r2SCAN+rVV10 predicts that charge-compensated wurtzite Al₀.₈₃Sc₀.₁₇N with 4.17% of the cation sites and 4.17% of the N sites vacant (cell relaxed to zero stress, single Al₃₈Sc₈N₄₆ SQS, lowest-energy polarization inversion path found with no imposed uniformity, 48 f.u.) (remark: not checked against measurements) has a polarisation switching barrier of 49.9 meV per formula unit.

r2SCAN+rVV10 predicts that polar orthorhombic (Pca21) ZrO₂ with Ce on 6.25% of the cation sites ((001) layer, -2% biaxial strain, one quasi-random Zr₃₀Ce₂O₆₄ structure, lowest polarization-inversion path found with no constraint on the path, 32 formula units) (remark: not checked against measurements) has a polarisation switching barrier of 31.1 meV per formula unit.

r2SCAN+rVV10 gives Gd-substituted wurtzite Ga₀.₇₅Sc₀.₂₅N (4.17% cation-site substitution) (cell relaxed to zero stress, single Ga₃₄Sc₁₂Gd₂N₄₈ SQS, lowest-energy polarization inversion path found with no imposed uniformity, 48 f.u.) (remark: not checked against measurements) a polarisation switching barrier of 87.4 meV per formula unit.

HSE06 on r2SCAN+rVV10 geometries gives HfO₂:(Al,F) in the polar Pca2₁ phase, 6.25% cation-site Al and 3.12% anion-site F (stress-free cell, one SQS of composition Hf₃₀Al₂O₆₂F₂, uniform +P to -P reversal, polar ↔ spacer layers) (remark: not checked against measurements; may be too low, as this method's own top may lie elsewhere) a polarisation switching barrier of 33.7 meV per formula unit.

DFT (r2SCAN) predicts that polar orthorhombic (Pca21) ZrO₂ with Si on 6.25% of the cation sites ((111) film with εxx = εyy = -1% in the film plane, one Zr₃₀Si₂O₆₄ SQS supercell, homogeneous reversal, former spacer layers carrying the polarization afterwards and former polar layers acting as spacers) (remark: not checked against measurements) has a polarisation switching barrier of 9.9 meV per formula unit, an energy of the switched state referenced to the as-built state, dopants staying on the same sites of 2.5 meV per formula unit and a spontaneous polarization Ps (half the switched charge along c) of 38.1 μC/cm2.

DFT (PBEsol) gives wurtzite GaN alloyed with Ca and Nb at 4.17% and 2.08% of the cation sites, respectively (0 GPa, one Ga₄₅Ca₂NbN₄₈ quasirandom supercell, spatially uniform +P to −P switching through P6_3/mmc) (remark: not checked against measurements) a polarisation switching barrier of 401.1 meV per formula unit, an energy of the switched state referenced to the as-built state, dopants staying on the same sites of 0.7 meV per formula unit and a spontaneous polarization Ps (half the switched charge along c) of 130.6 μC/cm2.

HSE06 on r2SCAN+rVV10 geometries predicts that HfO₂ (polar orthorhombic Pca2₁) doped with Ca on 3.12% of the cation sublattice and charge-balanced by vacancies on 1.56% of O sites ((111) thin film, in-plane biaxial strain 0%, one Hf₃₁CaO₆₃ quasirandom supercell, homogeneous ferroelectric switching with the path passing through the tetragonal polymorph) (remark: not checked against measurements) has a polarisation switching barrier of 62.6 meV per formula unit.

DFT (r2SCAN) predicts that HfO₂ (polar orthorhombic Pca2₁) doped with Pb on 6.25% of the cation sublattice and charge-balanced by vacancies on 3.12% of O sites (zero stress, one Hf₃₀Pb₂O₆₂ SQS supercell, coherent switching path through the t-phase) (remark: not checked against measurements; the tetragonal structure is distorted) has a polarisation switching barrier of 88.8 meV per formula unit, an energy of the switched state referenced to the as-built state, dopants staying on the same sites of 85.5 meV per formula unit and a spontaneous polarization Ps (half the switched charge along c) of 40.5 μC/cm2.

DFT (LDA) predicts that wurtzite AlN alloyed with Ca and V at 8.33% and 4.17% of the cation sites, respectively (cell relaxed to zero stress, single Al₄₂Ca₄V₂N₄₈ SQS, lowest-energy polarization inversion path found with no imposed uniformity, 48 f.u.) (remark: not checked against measurements) has a polarisation switching barrier of 68.6 meV per formula unit.

HSE06 on r2SCAN+rVV10 geometries predicts that Hf₀.₅Zr₀.₅O₂ (polar orthorhombic Pca2₁) doped with La on 12.5% of the cation sublattice and charge-balanced by vacancies on 3.12% of O sites (cell relaxed to zero stress, single Hf₁₄Zr₁₄La₄O₆₂ SQS, lowest-energy polarization inversion path found with no imposed uniformity, 32 f.u.) (remark: not checked against measurements) has a polarisation switching barrier of 72.7 meV per formula unit.

HSE06 on r2SCAN+rVV10 geometries gives wurtzite AlN with Mg on 16.7% of the cation sites and Ta on 8.33% of the cation sites ((0001) film at -1% biaxial strain, one quasi-random Al36Mg8Ta4N48 cell, lowest unconstrained path found for polarization reversal in 48 formula units) (remark: not checked against measurements) a polarisation switching barrier of 82.8 meV per formula unit.

HSE06 on r2SCAN+rVV10 geometries gives the polar o-phase of ZrO₂ (Pca2_1) with Sn substituting 3.12% of the cations and 1.56% of the O sites left vacant without charge compensation (zero stress, one Zr₃₁SnO₆₃ SQS supercell, coherent switching path through the t-phase) (remark: not checked against measurements) a polarisation switching barrier of 37.5 meV per formula unit.